the reaction H2O2* → 2 OH* on Rh(111) precovered with 1.9 (Cp) per nm², 1.57 nm² cell by optB88-vdW//rev-vdW-DF2 (remark: the same calculation in rev-vdW-DF2 missed its lab check on clean surfaces' barriers) => activation energy (Ea) relative to the adsorbed reactant state 0.00 eV, reverse barrier height, Eb,rev, from products at infinite separation on the surface 2.78 eV
α-cristobalite SiO2(101) with 4.9 single silanols per nm², C atom (in C3H8O3V; bonded to 3 H and C; one of 2 alike) of the adsorbed product of the step O-VO(OiPr)2* + H2O → O-VO(OH)(OiPr)* + iPrOH (earlier: VO(OiPr)3 binds at O-H and loses OiPr as iPrOH), coverage 0.61 per nm² by r2SCAN ΔSCF on r2SCAN+rVV10 geometries (remark: not checked against measurements; the product may have lower forms) => core-level C 1s binding-energy shift (relative to C bonded to 3 H and C in gaseous VO(OiPr)3) -0.19 eV, initial-state part of the C 1s shift (relative to C bonded to 3 H and C in gaseous VO(OiPr)3) 0.44 eV, final-state (screening) part of the C 1s shift (relative to C bonded to 3 H and C in gaseous VO(OiPr)3) -0.63 eV
argutite (germanium(IV) oxide), vacant O site, net spin moment: 1 μB for charge +1, 0 μB for charge 0 by DD-r2SCAN (remark: one charge is never the lowest (negative U)) => generalized coordinate change ΔQ, charge states +1/0 2.66 amu^½ Å, maximum atomic displacement between charge states +1 and 0 0.19 Å
gallium mononitride, interstitial Mo atom, charge +3, spin 3/2, about Cs symmetry, nucleus: Ga with 4 N at 1.81 to 2.07 Å and 1 Mo at 2.44 Å, 2.44 Å from the atom with the most spin, mean of 2 alike by HSE06 hybrid DFT (remark: the isotropic part lacks core polarization) => principal value of A(⁶⁹Ga) closest to zero -27.4 MHz, intermediate-magnitude principal value of the ⁶⁹Ga hyperfine tensor -34.8 MHz, ⁶⁹Ga A-tensor eigenvalue of largest magnitude -36.0 MHz
unmodified gold (111), ordered monolayer of the sulfonic acid C12H26O3S (R-SO3H → RSO3* + ½ H2, R = dodecyl), surface density 3.43 molecules per nm², 1 in each cell by BEEF-vdW on rev-vdW-DF2 geometries (remark: not checked against measurements; without the herringbone reconstruction) => energy of reaction per attached molecule starting from the unfunctionalised substrate and the gas (negative if downhill) -0.57 eV, work function of the bare surface 5.35 eV
4H-carborundum (P6_3mc, No. 186), S-N pair (S_C–N_C), 4H polytype, charge 0, spin 1/2, on the hexagonal site of C and the quasi-cubic site of C, about Cs symmetry, nucleus: N with 4 Si at 1.82 to 2.03 Å, part of the defect, 5.2 Å from the atom with the most spin by r2SCAN on HSE06 geometries (remark: probably depends on the cell's size) => e²Qq/h (¹⁴N) -0.90 MHz, Voronoi spin population of the atom 0.003 electrons
amorphous indium-gallium oxide (1:1 In:Ga), In atom (bonded to 6 O; 3.90 Å from the defect) at an O vacancy (charge +2; the missing O was bonded to 2 In and 1 Ga; nearest metals In at 2.3 Å, In at 2.4 Å, Ga at 3.3 Å, In at 3.4 Å and In at 3.6 Å) by r2SCAN meta-GGA (remark: not checked against measurements; a learned potential made the glass; without the cell's charged background, about 0.2 eV higher per unit of positive charge; with the core hole its sign may differ) => initial-state In 1s core-level shift (CLS) from the mean In binding energy in the defect-free film 0.26 eV, initial-state indium 1s core-electron binding energy minus that of the same atom without the defect 0.13 eV
cubic elemental ruthenium (Fm-3m, No. 225), pure shear stress on the (001) plane in the [100] direction by r2SCAN meta-GGA (remark: past the first instability in r2SCAN) => true shear stress τ at γ = 22.8% 38.3 GPa, true shear stress τ at γ = 23.6% 37.5 GPa, true shear stress τ at γ = 24.5% 36.3 GPa